Computed values

At the r2SCAN level, an O atom (bonded to 2 In and 2 Ga; 3.65 Å from the defect) at an O vacancy (charge +2; the missing O was bonded to 3 In and 1 Ga; nearest metals In at 2.1 Å, Ga at 2.3 Å, In at 2.5 Å, In at 3.0 Å and Ga at 3.3 Å) in amorphous InGaZnO4 (remark: such values missed their lab check; a learned potential made the glass; includes a lasting rearrangement of the glass; the sign means little, as η is near 1) shows a ¹⁷O quadrupole coupling constant (C_Q) of -1.03 MHz and an electric field gradient asymmetry parameter of 0.95.